{"formula": "Ti(10-10) (P6_3/mmc) deposited on HfSiO4(110) (I4_1/amd)", "xc": "r²SCAN+rVV10", "shortest film–substrate distance [Å]": 2.14, "interface dipole [eV]": -0.157}
{"formula": "ZrS(001) (P4/nmm) deposited on MgO(100) (Fm-3m)", "xc": "r²SCAN+rVV10", "shortest film–substrate distance [Å]": 2.87, "interface dipole [eV]": 0.337}
{"formula": "P6/mmm VB2(10-12) on Fm-3m Li3Sb(100), fit 3", "xc": "r²SCAN+rVV10", "shortest film–substrate distance [Å]": 2.17, "interface dipole [eV]": 1.58}
{"formula": "Fm-3m TiC(100) on F-43m GaSb(100)", "xc": "r²SCAN+rVV10", "shortest film–substrate distance [Å]": 1.98, "interface dipole [eV]": 0.107}
{"formula": "Hf2S(0001) (P6_3/mmc) deposited on SrCaSn(001) (Pnma)", "xc": "r²SCAN+rVV10", "shortest film–substrate distance [Å]": 2.54, "interface dipole [eV]": 3.30}
{"formula": "Ti2O(0001) (P-3m1) deposited on Li3P(0001) (P6_3/mmc), coincidence cell 3", "xc": "r²SCAN+rVV10", "shortest film–substrate distance [Å]": 2.66, "interface dipole [eV]": 2.68}
{"formula": "Bi(01-12) (R-3m) deposited on ZnSb2O6(100) (P4_2/mnm)", "xc": "r²SCAN+rVV10", "shortest film–substrate distance [Å]": 2.17, "interface dipole [eV]": -2.34}
{"formula": "Pnma CaZrO3(100) on R3c BiFeO3(11-20)", "xc": "r²SCAN+rVV10", "shortest film–substrate distance [Å]": 2.00}
{"formula": "YGe(001) (Cmcm) deposited on NaCl(100) (Fm-3m)", "xc": "r²SCAN+rVV10", "shortest film–substrate distance [Å]": 2.81, "interface dipole [eV]": 1.22}
{"formula": "Ti2C(110) (Fd-3m) deposited on BaZrO3(110) (Pm-3m), coincidence cell 2", "xc": "r²SCAN+rVV10", "shortest film–substrate distance [Å]": 2.10, "interface dipole [eV]": 1.12}
{"formula": "Pmmn Ag3Sn(001) on P42/mnm MgSb2O6(100)", "xc": "r²SCAN+rVV10", "shortest film–substrate distance [Å]": 2.11, "interface dipole [eV]": -1.86}
{"formula": "I4/mcm Zr2Si(001) on I-42d AgGaTe2(101)", "xc": "r²SCAN+rVV10", "shortest film–substrate distance [Å]": 2.78, "interface dipole [eV]": -0.788}
{"formula": "Pnma Pd3B(010) on Pmc21 AlGaN2(100) [wurtzite (11-20)]", "xc": "r²SCAN+rVV10", "shortest film–substrate distance [Å]": 2.08, "interface dipole [eV]": -0.447}
{"formula": "Au(111) (Fm-3m) deposited on GaSe(0001) (P-6m2)", "xc": "r²SCAN+rVV10", "shortest film–substrate distance [Å]": 3.17, "interface dipole [eV]": 0.941}
{"formula": "TiTe2(0001) (P-3m1) deposited on GaN(0001)A (P6_3mc)", "xc": "r²SCAN+rVV10", "shortest film–substrate distance [Å]": 1.93, "interface dipole [eV]": 0.241}
{"formula": "TiRu(110) (Pm-3m) deposited on ZrO2(100) (P4_2/nmc)", "xc": "r²SCAN+rVV10", "shortest film–substrate distance [Å]": 2.05, "interface dipole [eV]": 1.89}
{"formula": "Ca(110) (Fm-3m) deposited on ZnS(110) (F-43m)", "xc": "r²SCAN+rVV10", "shortest film–substrate distance [Å]": 2.70, "interface dipole [eV]": -1.53}
{"formula": "NiS(11-20) (R3m) deposited on MgCl2(0001) (P-3m1)", "xc": "r²SCAN+rVV10", "shortest film–substrate distance [Å]": 3.28, "interface dipole [eV]": 0.112}
{"formula": "Ta2N(10-10) (P-31m) deposited on BN(110) (F-43m)", "xc": "r²SCAN+rVV10", "shortest film–substrate distance [Å]": 1.67, "interface dipole [eV]": -1.10}
{"formula": "Ta2GaC(0001) (P6_3/mmc) deposited on CaZnF4(101) (I4_1/a)", "xc": "r²SCAN+rVV10", "shortest film–substrate distance [Å]": 2.05, "interface dipole [eV]": 1.26}
{"formula": "In(101) (I4/mmm) deposited on Si(111) (Fd-3m)", "xc": "r²SCAN+rVV10", "shortest film–substrate distance [Å]": 2.70}
{"formula": "Sc2C(0001) (P-3m1) deposited on BaTiSi3O9(0001) (P-6c2)", "xc": "r²SCAN+rVV10", "shortest film–substrate distance [Å]": 2.10, "interface dipole [eV]": 0.463}
{"formula": "SrMg(110) (Pm-3m) deposited on AlN(10-10) (P6_3mc)", "xc": "r²SCAN+rVV10", "shortest film–substrate distance [Å]": 2.09, "interface dipole [eV]": -0.847}
{"formula": "Ru(0001) (P6_3/mmc) deposited on MgF2(101) (P4_2/mnm)", "xc": "r²SCAN+rVV10", "shortest film–substrate distance [Å]": 2.26, "interface dipole [eV]": 0.588}
{"formula": "Au(111) (Fm-3m) deposited on YNbO4(010) (C2/c)", "xc": "r²SCAN+rVV10", "shortest film–substrate distance [Å]": 2.56, "interface dipole [eV]": 0.569}
{"formula": "Fm-3m Au(111) on P42/mnm TiO2(110)", "xc": "r²SCAN+rVV10", "shortest film–substrate distance [Å]": 2.48, "interface dipole [eV]": -0.0159}
{"formula": "Au(100) (Fm-3m) deposited on La2O2Se(01-11) (P-3m1), coincidence cell 2", "xc": "r²SCAN+rVV10", "shortest film–substrate distance [Å]": 2.47, "interface dipole [eV]": 1.49}
{"formula": "HfSi(210) (Pnma) deposited on BN(100) (F-43m)", "xc": "r²SCAN+rVV10", "shortest film–substrate distance [Å]": 1.97, "interface dipole [eV]": -0.361}
{"formula": "Pt(100) (Fm-3m) deposited on 6H SiC(10-10)", "xc": "r²SCAN+rVV10", "shortest film–substrate distance [Å]": 2.05, "interface dipole [eV]": 0.450}
{"formula": "Pm-3m SrHg(100) on Fm-3m LiF(100)", "xc": "r²SCAN+rVV10", "shortest film–substrate distance [Å]": 2.99, "interface dipole [eV]": 0.518}
{"formula": "Ti(0001) (P6_3/mmc) deposited on ThO2(111) (Fm-3m)", "xc": "r²SCAN+rVV10", "shortest film–substrate distance [Å]": 2.08, "interface dipole [eV]": 2.22}
{"formula": "MoSi2(001) (I4/mmm) deposited on AlGaN2(010) (Pmc2_1) [wurtzite (10-10)]", "xc": "r²SCAN+rVV10", "shortest film–substrate distance [Å]": 1.81, "interface dipole [eV]": 0.625}